Simulation summary

[r2SCAN+rVV10] Fe2ScBa3O9 in P-3m1, neutral V_Ba defect (site 1 of 2), calculated in a cell of 30 atoms (remark: doubtful: the cell isn't fully relaxed): near-Fermi-level density of states (DOS, window half-width ≈ 0.4 eV) = 0.231 states/eV per atom, spin polarization ratio near the Fermi energy = 6.23 %, total magnetic moment per cell = 13.35 Bohr magnetons, maximum site-projected spin moment = 2.676 Bohr magnetons
[SOGGA] LiIrSn4 in Fmmm, Cu substituting for Li, 1 in 4: near-Fermi-level density of states (DOS, window half-width ≈ 0.4 eV) = 0.256 states/eV per atom
[HSE06] Cu4Pt7 in P-1, neutral Cu_Pt defect (site 2 of 4), calculated in a cell of 33 atoms: near-Fermi-level density of states (DOS, window half-width ≈ 0.4 eV) = 0.543 states/eV per atom
[PBEsol] RuNi2Ga3 in P4/mmm: near-Fermi-level density of states (DOS, window half-width ≈ 0.4 eV) = 0.442 states/eV per atom
[HSE06] MoTaHf2Si2 in Pmc2_1: near-Fermi-level density of states (DOS, window half-width ≈ 0.4 eV) = 0.209 states/eV per atom
[r²SCAN] CoTiGe in P31m, Cd_Ti defect, 1 in every 9 substituted (remark: doubtful): near-Fermi-level density of states (DOS, window half-width ≈ 0.4 eV) = 0.626 states/eV per atom, spin polarization ratio near the Fermi energy = 1.95 %, total magnetic moment per cell = 1.591 Bohr magnetons, maximum site-projected spin moment = 1.022 Bohr magnetons
[HSE06] Co2AlSi2 in P-3m1, Sn substituting for Co, 1 in 12: near-Fermi-level density of states (DOS, window half-width ≈ 0.4 eV) = 0.149 states/eV per atom
[WC] Ge2Si3C3 in Amm2, neutral Ge_i defect, calculated in a cell of 32 atoms: near-Fermi-level density of states (DOS, window half-width ≈ 0.4 eV) = 0.170 states/eV per atom
[r2SCAN+D3(BJ)] In15GeN12As4 in Fmm2: near-Fermi-level density of states (DOS, window half-width ≈ 0.4 eV) = 0.076 states/eV per atom
[HSEsol] WNi12Zn3 in P4/mmm, Co substituting for Ni (site 4 of 5), 8.33% Co: near-Fermi-level density of states (DOS, window half-width ≈ 0.4 eV) = 0.285 states/eV per atom, spin polarization ratio near the Fermi energy = -37.30 %, total magnetic moment per cell = 4.43 Bohr magnetons, maximum site-projected spin moment = 1.898 Bohr magnetons
[HSE06] V5P3N in P63/mcm, neutral O interstitial, 36-atom cell: near-Fermi-level density of states (DOS, window half-width ≈ 0.4 eV) = 0.566 states/eV per atom
[SCAN+rVV10] Ga2Sc6O in Fm-3m: near-Fermi-level density of states (DOS, window half-width ≈ 0.4 eV) = 0.976 states/eV per atom
[PBEsol] Pd2CoNiGe2 in P-4m2: near-Fermi-level density of states (DOS, window half-width ≈ 0.4 eV) = 0.537 states/eV per atom, mixing energy relative to PdNiGe and PdCoGe in the P4/nmm structure = -13.98 meV atom⁻¹
[OFR2] D022 Al3Ta in I4/mmm: near-Fermi-level density of states (DOS, window half-width ≈ 0.4 eV) = 0.182 states/eV per atom
[r²SCAN] Sn2Ge5 in P-1, P_Ge defect (site 2 of 5), 1 in every 20 substituted: near-Fermi-level density of states (DOS, window half-width ≈ 0.4 eV) = 0.140 states/eV per atom
[PBEsol] Ir2WV in P4/mmm: near-Fermi-level density of states (DOS, window half-width ≈ 0.4 eV) = 0.798 states/eV per atom
[r2SCAN-L] CoZr2 in I4/mcm: near-Fermi-level density of states (DOS, window half-width ≈ 0.4 eV) = 1.122 states/eV per atom
[PBEsol] AlGaRh2Mn2Ti2 in P-4m2: near-Fermi-level density of states (DOS, window half-width ≈ 0.4 eV) = 0.894 states/eV per atom, spin polarization ratio near the Fermi energy = -73.97 %, maximum site-projected spin moment = 1.096 Bohr magnetons
[vdW-DF2] Ni3TiSi8 in R-3m: near-Fermi-level density of states (DOS, window half-width ≈ 0.4 eV) = 0.464 states/eV per atom
[MN15-L] Ge4Si11C in Pm, neutral V_Si defect (site 8 of 11), calculated in a cell of 32 atoms: near-Fermi-level density of states (DOS, window half-width ≈ 0.4 eV) = 0.125 states/eV per atom
[optB86b-vdW] AlZr3N in Cmcm, B_N defect, 1 in every 6 substituted: near-Fermi-level density of states (DOS, window half-width ≈ 0.4 eV) = 0.658 states/eV per atom
[r²SCAN] Ti4HfC2N3 in R3m, Zr_Ti defect (site 3 of 4), 1 in every 16 substituted: near-Fermi-level density of states (DOS, window half-width ≈ 0.4 eV) = 0.325 states/eV per atom
[HLE17] GaPt2Mg in P4/mmm: near-Fermi-level density of states (DOS, window half-width ≈ 0.4 eV) = 0.326 states/eV per atom
[v2-sregTM] Al2AuTi in P4/mmm: near-Fermi-level density of states (DOS, window half-width ≈ 0.4 eV) = 0.474 states/eV per atom